Simulation summary

formula; symmetry; case; theory; remark; highest optical phonon frequency at Γ [cm-1]
BaLaAgS2Se; No. 63; -; PET-MAD-S 1.6 (machine-learned potential); without LO-TO splitting; 248
TaNbCo6Al4; No. 139; under biaxial strain of -1.5% in the (001) plane; DFT (r2SCAN); without LO-TO splitting; 429
InGa3P4; No. 215; lattice parameters set to InGa3As4 values; DFT (r2SCAN); without LO-TO splitting; 325
SnC; No. 136; -; DFT (r2SCAN); without LO-TO splitting; 694
tetragonal WO3; No. 129; shear strain of +3% between the [001] and [110] directions; hybrid DFT (HSE06); without LO-TO splitting; 1078
Ba2GaNbO6; No. 225; -; DFT-PBEsol; without LO-TO splitting; 767
zhangpeishanite (BaFCl); -; -; PET-MAD-S 1.6 (machine-learned potential); without LO-TO splitting; 278
AgBiSTe; No. 160; -; PET-OMAD-S (machine-learned potential); without LO-TO splitting; 184